Computed values

DFT-r2SCAN gives trigonal YAgSeS in P3m1 (under biaxial strain of +0.5% in the (0001) plane) a lowest optical phonon at the zone centre (negative if imaginary) of 12.13 cm⁻¹, a mean electronic relative permittivity of 6.609, a long-wavelength refractive index (mean over directions) of 2.571 and a birefringence (extraordinary less ordinary index) of -0.025.